Formula, Symmetry, Case, Functional, Remark, Result
ZrAl3-type Pd₃In, -, -, r2SCAN, -, formation enthalpy -0.50 eV per atom
(110)-oriented full-Heusler Co₂FeGe surface, -, -, RPBE, "on (110), O next to Fe, H to Co", "Ea(H₂O(g) dissociative adsorption, RPBE) 0.57 eV; ΔE‡(H₂O* dissociation, RPBE) 0.76 eV; RPBE energy of the H₂O dissociation transition state relative to the gas-phase molecule and clean surface 0.573 eV"
CaBeSi2N4, I-4, -, r2SCAN, -, magnetic moment 0.00 μ_B/atom
Bi₂Mg₄O₉, P-3c1, nickel at an interstitial site (Niᵢ), "the study of a defect (r2SCAN, against HSE06's band edges)", -, "E_f(defect) at EF = (EV + EC)/2 for the most favorable chemical potentials 0.94 eV; ΔEf of the interstitial (EF at mid-gap, μ of the pure element) -2.23 eV"
(010)-oriented M'-type TbTaO₄ surface, -, -, r2SCAN, -, specific surface energy 0.85 J/m^2
CaPb₇, Fm-3m, -, r2SCAN, -, volume 30.6 Å3/atom
(211)-oriented PtZnGe surface, F-43m, -, r2SCAN, -, specific surface energy 1.14 J/m^2
(001)-oriented Nb₂Te surface, C2/m, -, RPBE, -, DFT (RPBE) adsorption energy for H* -0.20 eV; RPBE-calculated adsorption energy E_ads for OH -0.33 eV; RPBE adsorption energy of H relative to that of OH 0.12 eV